At the HSE06-D3(BJ)//r²SCAN+rVV10 level, the etch step (*Si)SiCl3 + Cl(g) → *Si• + SiCl4(g) (Cl• breaking the last Si-Si back bond; once the site has reacted with 2 Cl2) on Si0.5Ge0.5(100)(2×1) with one Cl per dimer atom (at a site where one Si atom starts bonded to Cl at 2.05, Cl at 2.06, Cl at 2.06, Si at 2.46 Å, 1.22 nm² cell) (remark: not checked against measurements; includes the strain of a crowded layer; one random arrangement of the alloy) shows a desorption energy of the gaseous product of 0.41 eV.
At the HSE06-D3(BJ)//r²SCAN+rVV10 level, the etch step *Ga + *SbH2 + HF(g) → *Ga-F + SbH3(g) (HF turning SbH2 into SbH3; once the site has reacted with 2 HF) on clean GaSb(110) slab (1.58 nm² cell) (remark: not checked against measurements; a better way to the gas may need less; the reference surface relaxed to a lower form) shows a desorption energy of the gaseous product of 1.21 eV.
According to r²SCAN+rVV10, the etch step (*Si)SiF3 + Br(g) → *Si• + SiBrF3(g) (Br• breaking the last Si-Si back bond; once the site has reacted with 2 F2) on Si(100)-(2×1):F with one F on each dimer atom (1.18 nm² cell) (remark: not checked against measurements; its electronic state is in doubt) has a desorption energy of the gaseous product of 0.50 eV.
At the RPBE//r²SCAN+rVV10 level, the etch step *OH + *OH → *O + H2O(g) (H2O forming from OH and a neighbouring OH; once the site has reacted with 2 HCl) on bare surface of noncrystalline Al2O3 (at a site with one O that starts bonded to H at 0.97, Al at 1.85, Al at 1.88 and Al at 2.40 Å, whose 0.97 Å bond breaks, 1.11 nm² cell) (remark: not checked against measurements; includes a rearrangement after desorption; one patch of a glass that a learned potential made) shows a desorption energy of the gaseous product of 0.86 eV.
According to HSE06-D3(BJ)//r²SCAN+rVV10, the etch step *Zn + *SH + HCl(g) → *Zn-Cl + H2S(g) (HCl turning SH into H2S) on sphalerite-type ZnS(110) with one H2S per topmost Zn, of which one third are split into SH and H (1.22 nm² cell) (remark: not checked against measurements; includes a rearrangement after desorption; the product is barely a minimum; the reference surface relaxed to a lower form) has a desorption energy of the gaseous product of -0.42 eV.
According to rev-vdW-DF2//r²SCAN+rVV10, the reaction NH2* + H2O2 → OOH* + NH3 (surface group's replacement) on GaN(10-10), with one NH2 on each top Ga and one H on each top N (0.99 nm² cell) (remark: not checked against measurements; includes a rearrangement after desorption) has a desorption energy of the gaseous product of -0.51 eV.
According to rev-vdW-DF2//r²SCAN+rVV10, the etch step (*N)2(*NH)SiF + HF(g) + H2O(g) → (*N)(*NH)SiF2 + *NH + H2O(g) (HF breaking the Si-N back bond (to *N), with H2O as the proton's relay) on β-Si3N4 (0001) slab with 6.0 surface NH2 and 6.0 surface NH per square nanometer (1.50 nm² cell) (remark: not checked against measurements; a better way to the gas may need less) has a desorption energy of the gaseous product of 0.44 eV.
According to r²SCAN+rVV10, the etch step *OH + *OH → *O + H2O(g) (H2O forming from OH and a neighbouring OH; once the site has reacted with 2 HF) on ZnO(10-10) (wurtzite, P6_3mc, clean surface) (1.34 nm² cell) (remark: not checked against measurements; a better way to the gas may need less; includes a rearrangement after desorption) has a desorption energy of the gaseous product of 1.59 eV.
At the r²SCAN+rVV10 level, the etch step (*Ge)GeCl3 + Cl(g) → *Ge• + GeCl4(g) (Cl• breaking the last Ge-Ge back bond; once the site has reacted with 2 HCl) on Ge(111) covered by 1 ML H (one per top Ge atom) (1.25 nm² cell) (remark: not checked against measurements; its electronic state is in doubt) shows a desorption energy of the gaseous product of 0.37 eV.
According to rev-vdW-DF2//r²SCAN+rVV10, the etch step *Ga + *OH + HBr(g) → *Ga-Br + H2O(g) (HBr turning OH into H2O) on hydroxylated beta-phase Ga2O3(010) carrying 5.8 on-top OH and 5.8 bridging OH per nm² (1.37 nm² cell) (remark: not checked against measurements; a better way to the gas may need less) has a desorption energy of the gaseous product of 1.22 eV.
According to HSE06-D3(BJ)//r²SCAN+rVV10, the etch step (*N)(*O)2Si(OH) + H2O(g) + H2O(g) → (*N)(*O)Si(OH)2 + *OH + H2O(g) (H2O breaking the Si-O back bond, with a second H2O as the proton's relay) on amorphous Si2N2O surface with 1.7 NH2/nm², 3.4 OH/nm² and 3.4 NH/nm² (at the Si that starts bonded to O at 1.62, O at 1.63, O at 1.63 and N at 1.71 Å, whose 1.63 Å bond breaks, 1.18 nm² cell) (remark: not checked against measurements; a better way to the gas may need less; its edge-sharing tetrahedra may be unusually reactive; one patch of a glass that a learned potential made; one site of one small amorphous model; the surface is metastable, as it has a lower form) has a desorption energy of the gaseous product of 1.02 eV.
According to rev-vdW-DF2//r²SCAN+rVV10, the reaction O-Ga(NMe2)2* + H → O-Ga(NMe2)(NMeCH2)* + H2 (hydrogen abstraction by a radical; following O-H* + Ga(NMe2)3 → O-Ga(NMe2)2* + HNMe2; the grafted Ga is bonded to one O and one OH of the surface) on α-cristobalite SiO2(101) with single silanols (one OH per surface Si) at 4.9 per nm² (1.63 nm² cell) (remark: not checked against measurements; includes a rearrangement after desorption) has a desorption energy of the gaseous product of -0.14 eV.
According to r²SCAN+rVV10, the etch step *PdBr + *Br → PdBr2(g) (the Pd is an adatom, and takes Br from the terrace) on Pd(111) with its terrace covered by 1.0 Br per nm² (1.05 nm² cell) (remark: not checked against measurements; r2SCAN+rVV10's magnetism here may be an artefact; the open-shell product is less sure) has a desorption energy of the gaseous product of 4.43 eV and a desorption energy of the gaseous product (from its lowest adsorbed form found) of 4.64 eV.
According to ωB97M-V//r²SCAN+rVV10, the ligand transfer Cl* + HCOOH → HCOO* + HCl, which hands HCOO to a top Hf atom (originally bonded to 4 O and 3 Cl) on chlorinated m-HfO2(-111), Cl areal density 9.2 × 10¹⁴ cm⁻² (1.31 nm² cell) (remark: not checked against measurements; a far lower form of the product probably exists; includes a rearrangement after desorption; includes the strain of a crowded layer; the product has a lower form) has a desorption energy of the gaseous product of -0.42 eV.
According to HSE06-D3(BJ)//r²SCAN+rVV10, the etch step *PH2 + *PH → *P + PH3(g) (PH3 forming from PH2 and a neighbouring PH; once the site has reacted with 3 HBr) on clean InP(110) slab (1.47 nm² cell) (remark: not checked against measurements; a better way to the gas may need less; other bonds change too; the reference surface relaxed to a lower form) has a desorption energy of the gaseous product of 1.26 eV.
At the rev-vdW-DF2//r²SCAN+rVV10 level, the etch step *TaOF2 + *F → TaOF3(g) (the Ta is an adatom, and takes F from the terrace) on Ta(110) with its terrace covered by 7.3 F per nm² (1.23 nm² cell) (remark: not checked against measurements) shows a desorption energy of the gaseous product of 2.33 eV and a desorption energy of the gaseous product (from its lowest adsorbed form found) of 2.77 eV.
According to HSE06-D3(BJ)//r²SCAN+rVV10, the etch step *NH2 + *NH → *N + NH3(g) (NH3 forming from NH2 and a neighbouring NH; once the site has reacted with 3 HBr) on clean (10-10) facet of AlN (0.93 nm² cell) (remark: not checked against measurements; a better way to the gas may need less) has a desorption energy of the gaseous product of 1.64 eV.